Simulation summary

1. ScBiTe3, neutral Sc vacancy in a sheet, 35-atom cell, from the pure elements: HSE06 formation energy 5.71 eV
2. HfZrAsP in P-3m1, neutral Hf vacancy, 32-atom cell, from the pure elements: r²SCAN formation energy 3.38 eV
3. Nb$_3$Mo$_3$PtAl in R3, neutral $\mathrm{Mo_{Nb}}$ center, vs. pure elements, 32 atoms/cell: r2SCAN+SOC (remark: doubtful: it includes the strain energy of another functional's geometry) formation energy 0.27 eV
4. Ti$_2$Ta$_2$Ge$_3$Si$_5$ in C2, neutral $\mathrm{V_{Ti}}$ center (next to 4 Ge, 6 Si and 4 Ta), vs. pure elements, 24 atoms/cell: SevenNet-0 (machine-learned potential) formation energy 2.53 eV
5. AgCd$_2$GaSe$_4$ in Cm, neutral $\mathrm{V_{Ag}}$ center, vs. pure elements, 32 atoms/cell: r²SCAN formation energy 0.85 eV
6. NbMnPd$_{14}$ in P4/mmm, neutral $\mathrm{V_{Pd}}$ center (site 2 of 5), vs. pure elements, 32 atoms/cell: PET-OMat-S (machine-learned potential) formation energy 1.12 eV
7. Zn$_4$SeTe$_3$ in P$\bar{4}$3m, neutral $\mathrm{Te_{i}}$ center, vs. pure elements, 32 atoms/cell: LDA (remark: doubtful: it includes the strain energy of another functional's geometry) formation energy 1.74 eV
8. Sr$_3$Al$_2$Hf$_3$O$_{12}$ in R3, neutral $\mathrm{Hf_{Al}}$ center (site 2 of 2), vs. pure elements, 40 atoms/cell: MACE-MPA-0 (machine-learned potential) formation energy -1.50 eV
9. ZrTa2AlC2 in P63/mmc, neutral H interstitial, 48-atom cell, from the pure elements: LDA (remark: doubtful: it includes the strain energy of another functional's geometry) formation energy -0.09 eV
10. ScInAlN$_3$ in C2/c, neutral $\mathrm{Al_{In}}$ center, vs. pure elements, 36 atoms/cell: PET-MAD-S 1.6 (machine-learned potential) formation energy -2.84 eV
11. W$_4$Cr$_5$ in I4/mmm, neutral $\mathrm{V_{W}}$ center, Cr-rich environment, 27 atoms per supercell: r²SCAN formation energy 3.98 eV
12. Ru$_2$CoNi$_3$Al$_6$ in P4mm, neutral $\mathrm{V_{Ni}}$ center (next to 8 Al, 1 Co and 5 Ni), vs. pure elements, 48 atoms/cell: BEEF-vdW (remark: doubtful: it includes the strain energy of another functional's geometry) formation energy 1.44 eV
13. IrCu2Al9 in P4/mmm, neutral Al-on-Cu antisite, 48-atom cell, from the pure elements: r2SCAN-L (remark: doubtful: it includes the strain energy of another functional's geometry) formation energy 0.17 eV
14. MoFe$_4$ in I4/m, neutral $\mathrm{V_{Mo}}$ center, Mo-rich environment, 25 atoms per supercell: r²SCAN (remark: doubtful: it includes the strain energy of another functional's geometry) formation energy 2.03 eV
15. BaYCu$_2$Ge$_2$ in P$\bar{3}$m1, neutral $\mathrm{Ba_{Y}}$ center, vs. pure elements, 24 atoms/cell: MACE-MPA-0 (machine-learned potential) formation energy 2.36 eV
16. Hf$_2$Pd$_9$Bi in P4/mmm, neutral $\mathrm{Bi_{Pd}}$ center (site 1 of 4), vs. pure elements, 24 atoms/cell: HSE06 (remark: doubtful: it includes the strain energy of another functional's geometry) formation energy 2.51 eV
17. Zn$_3$SSe$_2$ in P3m1, neutral $\mathrm{V_{S}}$ center (site 1 of 2), vs. pure elements, 36 atoms/cell: HSE06 (remark: doubtful: it includes the strain energy of another functional's geometry) formation energy 3.86 eV
18. Si5C in P2/m, neutral Si interstitial, 24-atom cell, Si-rich: PBEsol formation energy 1.42 eV
19. SrAg$_2$BiF$_8$ in P$\bar{1}$, neutral $\mathrm{Bi_{Ag}}$ center, vs. pure elements, 36 atoms/cell: r2SCAN-L (remark: doubtful: it includes the strain energy of another functional's geometry) formation energy -4.85 eV
20. Rh$_3$Cu in I4/mmm, neutral $\mathrm{V_{Rh}}$ center (site 1 of 2), Cu-rich environment, 32 atoms per supercell: vdW-DF3-opt1 (remark: doubtful: it includes the strain energy of another functional's geometry) formation energy 2.39 eV
21. BaFeCoP2 in I-4m2, neutral Co vacancy, 25-atom cell, from the pure elements: SevenNet-l3i5 (machine-learned potential) formation energy 1.43 eV
22. Nb$_{12}$MoAl$_3$ in Pmmm, neutral $\mathrm{V_{Nb}}$ center (site 5 of 5), vs. pure elements, 32 atoms/cell: PET-OMAD-S (machine-learned potential) formation energy 2.42 eV
23. Mg4RhAu2Ag in R-3m, neutral Mg vacancy (next to 1 Ag, 4 Au, 6 Mg and 3 Rh), 32-atom cell, from the pure elements: HSE06 (remark: doubtful: it includes the strain energy of another functional's geometry) formation energy 1.39 eV
24. La4As3Se in P2/c, neutral As vacancy (site 1 of 3), 32-atom cell, from the pure elements: HSE06 (remark: doubtful: it includes the strain energy of another functional's geometry) formation energy 4.17 eV